## rhombohedral RbLaSe2 (space group R-3m, #166)
r²SCAN results
density: 4.62 g/cm³
energy above competing phases: -154 meV/atom
cohesive energy: 4.53 eV/atom

## chalcopyrite-type CuPN2
r²SCAN results
volume: 10 Å³/atom